Simulation summary

formula; space group; system; method; remark; result
PbSi₄C₃Ge₂; No. 156; on the lattice of SnSi4C3Ge2; PBEsol; -; computed band gap 0.0 eV
CoZrN₂; No. 166; -; PBEsol; not the ground state; magnetic moment 0.2 μ_B/atom
Ta₃HfO₈; No. 123; -; PBE; -; "density ρ 11.09 g/cc; average nearest-neighbor distance ⟨d_NN⟩ 2.159 Å; lattice constant a 3.568 Å; cell parameter along the c axis 9.988 Å; average Ta-site bond length (4 nearest neighbors) 2.152 Å"
TiZrPb₂O₆; No. 107; +1.5% biaxial strain in the (001) plane; PBEsol; -; "lattice constant a 5.754 Å; cell parameter along the c axis 8.157 Å; density ρ 7.988 g/cc; average nearest-neighbor distance ⟨d_NN⟩ 2.065 Å; smallest first-neighbour distance of zirconium 1.956 Å; longest Zr–X distance (X = first-shell neighbor) 2.264 Å"